Calculated properties

| crystal | space group | theory | result |
|---|---|---|---|
| monoclinic FrTaP2O8 | C2/m | r2SCAN | average Bader volume of Fr 42.0 Å3; average Bader volume of Ta 8.8 Å3; average Bader volume of P 2.9 Å3; average Bader volume of O 17.0 Å3 |
| 2H-copper aluminum dioxide | - | r2SCAN + SOC | bandgap (r2SCAN, SOC included) 2.26 eV |
| tetragonal SnNbHf2 | P4/mmm | r2SCAN | occupation n_5p per Sn atom 3.0; Sn 5p-band center vs. EF (occupied states) -2.94 eV |
| FeCr3(PO4)6 | P1 | r2SCAN+U | plasma energy ħω_p 0.32 eV; rms band velocity at the Fermi level 0.56 ×10⁵ m/s; ρλ 293 ×10⁻¹⁶ Ω m²; ħω_p,min 0.23 eV; maximum plasma frequency 0.38 eV; ρ × λ (best axis) 212 ×10⁻¹⁶ Ω m² |